Calculated properties

| formula | case | theory | remark | Bader atomic charge q(N) in the electronic ground state [e] | Q_Bader of N (final state, incl. core-hole charge) [e] |
|---|---|---|---|---|---|
| AlN(10-10) surface with every topmost Al capped by one NH2 and every topmost N by one H | surface N atom (bonded to H and Al, and to Si of the adsorbate; accepting an H bond from N, donating an H bond to N; level with the adsorbate-free surface's top heavy atom) beside the adsorbed product of the step N-H* + SiH3(NiPr2) → N-SiH3* + HNiPr2, coverage 1.08 per nm² | r2SCAN on r2SCAN+rVV10 geometries | the product may have lower forms | -1.99 | -1.56 |